Computed values

At the ωB97M-V//ωB97X-D3(BJ) level, gaseous CrF⁺ (cation of: chromium monofluoride) shows a multiplicity of the most stable spin state of 5.
At the ωB97M-V//PBE0-D3(BJ) level, gaseous SnEt2 shows a multiplicity (2S + 1) of the ground state of 1.
According to ωB97M-V//ωB97X-D3(BJ), gaseous CHBrI⁻ (anion of: bromoiodomethyl radical) has a multiplicity of the most stable spin state of 1.
At the ωB97M-V//ωB97X-D3(BJ) level, gaseous AlH(NH2)⁻ (anion of: amidohydridoaluminium) shows a multiplicity of the most stable spin state of 1.
According to ωB97M-V//ωB97X-D3(BJ), gaseous Ir(OH) (name: hydroxoiridium) has a multiplicity of the most stable spin state of 3.
According to ωB97M-V//PBE0-D3(BJ), gaseous LaF2 has a multiplicity (2S + 1) of the ground state of 2.
At the ωB97M-V//ωB97X-D3(BJ) level, gaseous NiO(OH)⁻ (anion of: hydroxooxonickel) shows a multiplicity of the most stable spin state of 3.
At the ωB97M-V//ωB97X-D3(BJ) level, gaseous Bi(SH)2⁻ (anion of: bis(sulfanyl)bismuth) shows a multiplicity of the most stable spin state of 1.
At the ωB97M-V//PBE0-D3(BJ) level, gaseous VCl3(NHMe) shows a multiplicity (2S + 1) of the ground state of 2.
According to ωB97M-V//ωB97X-D3(BJ), gaseous CoI(CO)2⁺ (cation of: dicarbonyliodocobalt) (remark: a ground state's spin is unsure) has a multiplicity of the most stable spin state of 4.
At the ωB97M-V//ωB97X-D3(BJ) level, gaseous WCl2(OH)⁻ (anion of: dichloro(hydroxo)tungsten) (remark: a ground state's spin is unsure) shows a multiplicity of the most stable spin state of 3.
At the ωB97M-V//ωB97X-D3(BJ) level, gaseous ReO2Cl2⁻ (anion of: dichlorodioxorhenium) shows a multiplicity of the most stable spin state of 1.
At the ωB97M-V//ωB97X-D3(BJ) level, gaseous WFCl (name: chlorofluorotungsten) (remark: a ground state's spin is unsure) shows a multiplicity of the most stable spin state of 3.
At the ωB97M-V//ωB97X-D3(BJ) level, gaseous Mo(NtBu)(NMe2)2⁻ (anion of: (tert-butylimido)bis(dimethylamido)molybdenum) shows a multiplicity of the most stable spin state of 2.
According to ωB97M-V//ωB97X-D3(BJ), gaseous Sc(OMe)2⁻ (anion of: dimethoxoscandium) has a multiplicity of the most stable spin state of 1.
At the ωB97M-V//ωB97X-D3(BJ) level, gaseous PtCl2(CO) (name: carbonyldichloroplatinum) shows a multiplicity of the most stable spin state of 1.